Computed values

Formula, Symmetry, Functional, Result
Rb3AuClF, #11, r2SCAN+rVV10, mean Bader basin volume (Rb) 27.8 Å³; mean Bader basin volume (Au) 49.5 Å³; mean Bader basin volume (Cl) 39.5 Å³; mean Bader basin volume (F) 18.7 Å³
Li2Cd3(SeO3)4, P-1, r2SCAN, mean Bader basin volume (Li) 3.2 Å³; mean Bader basin volume (Cd) 14.9 Å³; mean Bader basin volume (Se) 17.2 Å³; mean Bader basin volume (O) 15.6 Å³